Calculated properties

An Al–H defect pair (Al_Hf–H_i) in ferroelectric orthorhombic HfO2 (charge +1, spin 1/2, about C1 symmetry, nucleus: Al with 5 O at 1.85 to 1.97 Å and 1 H at 2.12 Å, part of the defect, 2.47 Å from the atom with the most spin) was studied in HSE06 hybrid DFT (remark: a lower, rearranged state exists; the electron may be partly the host's own; the isotropic part lacks core polarization), where its smallest-magnitude principal component of A(²⁷Al) equals -6.76 MHz, its intermediate-magnitude principal component of A(²⁷Al) equals -9.14 MHz and its principal ²⁷Al hyperfine coupling of largest magnitude equals -9.19 MHz.
Within HISS, interstitial O near the interface of amorphous HfO2 on amorphous In3GaZn2O8 (1.4 Å into the amorphous HfO2 from interface 2, bonded to 2 Hf + 1 O at charge 0, bonded to 2 Hf + 1 Zn at charge -2, Fermi level at the VBM of amorphous In3GaZn2O8, against O2 molecules) (remark: one site in one model; not checked against measurements) is found to have a formation energy (q = 0) of 0.72 eV.
Within r2SCAN+rVV10, a parallel-plate capacitor of wurtzite-type Ga0.67Sc0.33N(0001) with both Rh(111) plates grounded (N = 8 cation planes, ordered zigzag-chain alloy, fcc Rh electrodes strained to the film, atomically sharp single-domain model, at the interface P is directed toward) (remark: not checked against measurements) is found to have a Ga(film)–Rh(electrode) contacts per unit interface area of 15.3 per nm², a shortest Ga(film)–Rh(electrode) distance of 2.48 angstrom, a mean interfacial bond length between film Ga and electrode Rh of 2.73 angstrom, a Sc(film)–Rh(electrode) contacts per unit interface area of 14.1 per nm², a shortest Sc(film)–Rh(electrode) distance of 2.63 angstrom and a mean interfacial bond length between film Sc and electrode Rh of 3.11 angstrom.
electron-impact ion-pair formation from gas-phase ZnCl(NC4H8) giving Zn(NC4H8)⁺ and Cl⁻ (ligand: pyrrolidino) was studied in CCSD(T)//ωB97X-D3(BJ) (remark: not checked against measurements), where its reaction threshold energy from thermochemistry at 0 K equals 8.27 eV.
A Hf atom (bonded to 6 O at 1.97 to 2.73 Å; 2.1 Å from the defect's centre; 4.8 Å into the amorphous HfO2 from the other interface) at an O vacancy (charge +1; spin moment 1 μB; 5.5 Å into the amorphous HfO2 from the interface) in a stack of amorphous HfO2/amorphous SiO2 heterostructure was studied in PBEsol ΔSCF on HSE06 geometries (remark: atoms' shifts narrowly missed their lab check; one small model of the interface; the frozen core made Hf's shifts 21% too large in test molecules), where its Hf 4f ΔBE, initial-state part (with defect minus without, same atom) equals 0.23 eV and its core-hole screening contribution to the Hf 4f shift with respect to the same atom in the absence of the defect equals -0.35 eV.
Ti-doped polar orthorhombic HfO2 (Pca2₁) with Ti on 6.25% of cation sites (film constrained in plane to the (001) net of the polar phase, biaxially strained by 0%, own lowest-energy orientation, alloy modeled by one Hf30Ti2O64 SQS) was studied in r2SCAN+rVV10 (remark: not checked against measurements), where its shortest pseudocubic lattice parameter equals 4.999 angstrom, its middle pseudocubic lattice parameter equals 5.030 angstrom and its largest pseudocubic lattice parameter equals 5.222 angstrom.
A C atom (in C3H7O2V; bonded to H, O and 2 C) of the adsorbed product of the step O-VO(OiPr)2* + H → O-VO(OiPr)* + iPrOH (earlier: VO(OiPr)3 binds at O-H and loses OiPr as iPrOH) on α-cristobalite SiO2(101) surface with 4.9 single silanol groups per nm² (coverage = 0.61/nm2) was studied in PBEsol ΔSCF on r2SCAN+rVV10 geometries (remark: not checked against measurements; the product may have lower forms), where its core-level C 1s binding-energy shift (relative to C bonded to H, O and 2 C in gaseous VO(OiPr)3) equals -0.46 eV.
An O atom (bonded to 1 In, 1 Ga and 2 Zn; 3.16 Å from the defect) at interstitial H (charge +1; as a hydroxyl; nearest metals Ga at 2.7 Å, Ga at 2.7 Å, In at 2.8 Å, In at 2.8 Å and In at 3.0 Å) in amorphous phase of In-Ga-Zn-O with 4:1:1 cation stoichiometry was studied in HSE06 on r2SCAN geometries (remark: such values missed their lab check; a learned potential made the glass), where its ¹⁷O C_Q equals -3.12 MHz.
An O atom (bonded to 3 In and 1 Zn; 3.88 Å from the defect) at interstitial H (charge -1; as a hydroxyl; nearest metals Zn at 2.4 Å, Zn at 2.9 Å, In at 2.9 Å, Zn at 2.9 Å and In at 3.0 Å) in amorphous indium-zinc oxide (1:3 In:Zn) was studied in r2SCAN meta-GGA (remark: not checked against measurements; a learned potential made the glass; it may ionize in a larger cell; metals trap two of the electrons, and in HSE06 such forms are almost never as stable as charge +1; includes a lasting rearrangement of the glass; without the cell's charged background, about 0.2 eV higher per unit of positive charge; with the core hole its sign may differ), where its initial-state chemical shift of the O 1s binding energy from its mean in the defect-free film equals 0.09 eV and its defect-induced initial-state shift in the O 1s binding energy of the same atom equals 0.01 eV.
the aqueous cleavage of the Ge-H bond of GeH2(GeH3)-H (a cluster model of germanium) by F⁻ with NH4⁺ (microsolvated by 3 additional H2O, c(preassociated etchant) = 1 mol/L, direct path without an adduct) was studied in ωB97M-V/SMD//B3LYP-D4 (remark: this method missed its lab check; the change with temperature is unreliable; ωB97M-V's barriers for Ge and SiGe are far above those from measured etch rates), where its largest free energy barrier at 80 °C measured from the reactants or any preceding minimum equals 155.1 kJ mol⁻¹ and its log10 of the per-bond transition state theory rate in s⁻¹ at 80 °C with 1 M preformed etchant complex equals -10.1.
Within DD-r2SCAN, C on O's site next to interstitial H in β-Ga2O3 [C2/m] (on the O site with 3 Ga neighbours at a mean 1.91 Å, net spin 0 μB at charge +1 and 1 μB at charge 0, in a metastable form at charge +1) (remark: a lower electronic state was found; one charge is never the lowest (negative U); one vibration describes it poorly; such values missed their lab check) is found to have a Huang–Rhys factor on the q = +1 potential energy surface, starting from the q = 0 structure of 32, a 1D effective phonon energy ħΩ, charge +1, +1/0 CCD of 80 meV and a 1D effective phonon energy ħΩ, charge 0, +1/0 CCD of 61 meV.
the Ir(CH2CHCH2)(CO)3/(CH3)3CNH2 thermal ALD process for Ir on Ir(111) (doses: 10 Pa for 2 s then 100 Pa for 10 s, with 5 s purges) was studied in a mean-field microkinetic model on r2SCAN+rVV10//rev-vdW-DF2 (worse than guessing on published processes) (remark: this model missed its lab check; the model has no sink for the precursor's carbon, so any that stays limits growth; no growth of Ir, with solid C favoured; that may be false, as this functional puts deposition too far uphill), where its net growth per cycle (GPC) of Ir at 100 °C equals 0.00 atoms/nm².
Within r2SCAN meta-GGA, an O atom (bonded to 3 In and 1 Ga; 3.71 Å from the defect) at interstitial H (charge -1; as a hydroxyl; nearest metals Zn at 2.4 Å, Ga at 2.6 Å, In at 2.7 Å, In at 2.8 Å and Ga at 3.0 Å) in amorphous phase of In-Ga-Zn-O with 2:3:1 cation stoichiometry (remark: such values missed their lab check; a learned potential made the glass; it may ionize in a larger cell; metals trap two of the electrons, and in HSE06 such forms are almost never as stable as charge +1; the sign means little, as η is near 1) is found to have a ¹⁷O C_Q of 3.10 MHz and an asymmetry parameter η of the electric field gradient tensor of 0.95.
A Mn substitutional on Hf (MnHf) in HfZrO4 [Pc] (polar orthorhombic phase, Hf and Zr in alternate (001) planes, charge 0, spin 3/2, about C1 symmetry, nucleus: Zr with 7 O at 2.03 to 2.31 Å, 3.38 Å from the atom with the most spin) was studied in PBEsol on HSE06 geometries (remark: hardly checked against measurements for such a metal; the isotropic part is numerically unsure by about 3 MHz; the isotropic part lacks core polarization), where its isotropic component of the ⁹¹Zr hyperfine tensor equals -3.71 MHz.
An In atom (with a share of the trapped electrons; neighbours O at 2.11, 2.11, 2.21, 2.45 and 2.50 Å; nearest metal Ga at 3.05 Å; 3.49 Å from the defect) at interstitial H (charge -1; as a hydroxyl; nearest metals Ga at 2.5 Å, In at 2.7 Å, In at 2.9 Å, In at 2.9 Å and In at 3.0 Å) in amorphous phase of In-Ga-Zn-O with 3:2:1 cation stoichiometry was studied in r2SCAN ΔSCF (remark: not checked against measurements; a learned potential made the glass; it may ionize in a larger cell; metals trap two of the electrons, and in HSE06 such forms are almost never as stable as charge +1; includes a lasting rearrangement of the glass; without the cell's charged background, about 0.2 eV higher per unit of positive charge), where its EB(In 3d) − ⟨EB(In 3d, defect-free film)⟩ equals -0.55 eV.
Within PBEsol on HSE06 geometries, a Pt–Na defect pair (Pt_Si–Na_i) in Si-I (charge 0, spin 1/2, about C1 symmetry, nucleus: Pt with 4 Si at 2.32 to 2.38 Å and 1 Na at 2.67 Å, part of the defect and with the most spin) (remark: transition-metal guests' couplings missed their lab check; the ground state is unsure; the orbital term is left out, and may be large) is found to have a b(¹⁹⁵Pt) (A∥ = a_iso + 2b) of 171 MHz.
Al(CH3CH(CH2)CH3)3 adsorbed on Al-terminated θ-CuAl2(001) precovered with 1.6 dmap per nm² (1.83 nm² cell, dmap: 1-dimethylamino-2-propoxide) was studied in RPBE//rev-vdW-DF2 (remark: the same calculation in rev-vdW-DF2 missed its lab check on clean surfaces; the layer rearranges into a higher form than its reference, and a lower one may exist; an adsorbed state may be short-lived; it may split as it lands), where its adsorbate binding energy (negative = attractive) equals 1.24 eV and its ΔΔE_ads vs. clean surface (positive = weaker binding) equals 0.93 eV.
Within LC-ωPBE-D3(BJ)/SMD//B3LYP-D4 with no outer waters, the aqueous conversion of [Ba(C2O4)(OH)(H2O)6]⁻ (distorted dodecahedral, singlet, ligand bound by 1 carboxyl O) to [Ba(C2O4)(OH)(H2O)5]⁻ (capped trigonal prismatic, singlet, ligand bound by 1 carboxyl O) (balanced by liquid water; ligand, in any protonation state: oxalate) (remark: not checked against measurements) is found to have a standard Gibbs free energy change at 25 °C of -10.0 kJ mol⁻¹.
Within HISS, a Pt substitutional on Ti (PtTi) in rutile TiO2 [P42/mnm] (total magnetization (μB): 2 for q = +2, 1 for q = +1) (remark: the spin is unsure; depends on the cell's size; the host itself traps this carrier about as well; this method missed its lab check) is found to have a trap level Et − Ev (1+/2+) of 0.94 eV and a trap depth Ec − Et (1+/2+) of 3.22 eV.
Within rev-vdW-DF2 on r2SCAN+rVV10 geometries, one NO molecule in non-crystalline TiSi2O6 (at one cell's bottleneck, in a ring of 7 Si and 7 O atoms, centred 1.76 Å from the nearest atom of the undisturbed glass, closest contact N to O 2.48 Å) (remark: not checked against measurements; a learned potential made the glass; the search can miss sites where the gas takes an electron or reacts) is found to have an energy barrier for permeation from the gas phase to the highest saddle point on the most favourable path through the glass of 0.81 eV and a diffusion barrier (highest point on the lowest-barrier path through the glass, relative to the lowest-energy site) of 1.32 eV.
Within PBEsol on r2SCAN geometries, Ca migration by the vacancy mechanism in W [Im-3m] (on W's site, paired with a vacancy of W) (remark: the same calculation in r2SCAN missed its lab check on differences between solutes) is found to have a diffusion activation energy at the equilibrium vacancy concentration of 4.85 eV and an activation energy of diffusion at a fixed vacancy concentration of 1.44 eV.
Within ωB97X-D3(BJ), the transition state of the gas-phase protolysis Rh(CH2CHCH2)3 + HBr → Rh(CH2CHCH2)2Br + CH3CHCH2 (singlet path) is found to have a bond-forming H···C distance of 1.47 angstrom and a H–C Mayer bond order (forming bond) of 0.33.
Mn diffusion via vacancies in Pd2Si [P-62m] (substitutional on the Pd site, paired with a Pd vacancy, chemical potentials limited by the elemental phases or spontaneous vacancy formation, competing compounds neglected) was studied in PBEsol on r2SCAN geometries (remark: the same calculation in r2SCAN missed its lab check; diffusion in real samples may be far faster), where its activation energy for diffusion including vacancy formation in the palladium-rich limit equals 3.01 eV and its activation energy for diffusion including vacancy formation in the silicon-rich limit equals 1.86 eV.
gaseous CH2=C=CH2 (name: allene) was studied in G0W0@ωB97X-D3(BJ)//ωB97X-D3(BJ), where its EB of occupied level 1 (numbered from the HOMO, degenerate levels grouped) equals 10.3 eV, its EB of occupied level 2 (numbered from the HOMO, degenerate levels grouped) equals 15.5 eV, its EB of occupied level 3 (numbered from the HOMO, degenerate levels grouped) equals 15.7 eV and its EB of occupied level 4 (numbered from the HOMO, degenerate levels grouped) equals 17.8 eV.
Within r2SCAN meta-GGA, NbN [Fm-3m] (under (110)[001] shear, all other stress components relaxed) (remark: in r2SCAN the structure is unstable, or nearly so, even before it's strained) is found to have an ε⊥ (normal to the slip plane) at shear strain γ = 35% of -1.6 %, an ε⊥ (normal to the slip plane) at shear strain γ = 38.5% of -2.0 %, an ε⊥ (normal to the slip plane) at shear strain γ = 42% of -2.2 %, an ε⊥ (normal to the slip plane) at shear strain γ = 45.5% of -2.5 %, an ε⊥ (normal to the slip plane) at shear strain γ = 47.2% of -2.6 % and an ε⊥ (normal to the slip plane) at shear strain γ = 48.1% of -2.4 %.
an extra tungsten atom in amorphous hydrogenated silicon carbide (a-SiC:H) with H content of 42% (charge state +3, EF at midgap, averaged over the lowest-energy site of each cell) was studied in r2SCAN+rVV10 on r2SCAN geometries (remark: not checked against measurements; the glass is a bond-switching model; charge or spin leaves the guest in some cells), where its E_sol vs. bulk W equals 8.21 eV and its incorporation energy relative to an isolated W atom equals -0.15 eV.
Within DD-RSH-CAM, an Au substitutional on In (AuIn) in InAl3P4 [P-43m] (atomically ordered alloy) is found to have an emission FWHM at room temperature for hole capture in charge state -2 of 0.27 eV.
Within optB86b-vdW on r2SCAN geometries, a Re substitutional on Os (ReOs) in OsAl [Pm-3m] (chemical potentials bounded by the elemental phases or spontaneous vacancy formation, competing compounds not considered) (remark: not checked against measurements) is found to have a heat of solution of bulk rhenium at the Os-rich limit of 0.71 eV and a heat of solution of bulk rhenium at the Al-rich limit of -0.02 eV.
Within rev-vdW-DF2, Ti(HCl)Cp(NH)Cl2 adsorbed on N/Ti-terminated TiN(100) (remark: a bond is so stretched that an adsorbate may be little more than its pieces; some starts fell apart, so it may be short-lived) is found to have a Ti-C bond length of the adsorbed species of 2.54 angstrom, a Ti-H bond length of the adsorbed species of 2.04 angstrom, a Cl-H bond length of the adsorbed species of 1.31 angstrom, a largest Ti-Cl bond length inside the adsorbate of 2.51 angstrom and a Ti-N bond length of the adsorbed species of 1.84 angstrom.
Within transition-state theory with Eckart tunneling on PBE0-D3(BJ)//ωB97X-D3(BJ), the gas-phase ligand exchange Al(CH3CH(CH3)O)(CH3)2 + GeH4 → AlH(CH3CH(CH3)O)(CH3) + GeH3CH3 (remark: not checked against measurements) is found to have a log10 k_HPL at 100 °C (k in cm³/molecule/s) of -31.6, a log10 k_HPL at 200 °C (k in cm³/molecule/s) of -28.1, a log10 k_HPL at 300 °C (k in cm³/molecule/s) of -25.7 and a log10 k_HPL at 400 °C (k in cm³/molecule/s) of -24.0.
Randomly placed Hf atoms on Rh sites in Rh [Fm-3m] (N_defects/N_sites = 2.9/100) was studied in r2SCAN on PBEsol geometries, where its rough proportion of the projected density of states (PDOS) at the Fermi energy due to rhodium equals 99 % and its rough proportion of the projected density of states (PDOS) at the Fermi energy due to hafnium equals 1 %.
Within r2SCAN+rVV10, an As atom (in AsH; bonded to H, and to N and Si of the surface) of reacted AsH3 (split into AsH (on N and Si), H (on Si) and H (on N)) on bare (0001)-oriented β-Si3N4 surface (coverage = 0.67/nm2) (remark: the surface is metastable, as it has a lower form; other products may be lower) is found to have a length of the As–H bond of 1.53 angstrom, an adsorbate–surface As–N bond length of 2.00 angstrom, an adsorbate–surface As–Si bond length of 2.25 angstrom and a height relative to the topmost heavy atom of the surface before adsorption of 1.3 angstrom.